Calculated properties

Formula & Case & Method & Remark & Core-level Zn 2p3/2 binding-energy shift (relative to the substrate's own line) [eV] & Initial-state part of the Zn 2p3/2 shift (relative to the substrate's own line) [eV] & Final-state (screening) part of the Zn 2p3/2 shift (relative to the substrate's own line) [eV] \\
\hline
non-crystalline InGaZnO4 carrying 6.9 OH per nm² of surface & surface Zn atom (bonded to 3 O, and to O of the adsorbate; 0.8 Å below the adsorbate-free surface's top heavy atom) beside intact adsorbed MoO2Cl2, θ = 0.86 nm⁻² & r²SCAN ΔSCF on r²SCAN+rVV10 geometries & its lab check passed, but had no case like this; one small patch, and a learned potential made the glass; the surface is metastable, as it has a lower form; partly dissociated, with a bond stretched by over 18%; at best metastable, as a reacted form is lower; a bond of the surface opens & 0.26 & -0.05 & 0.31 \\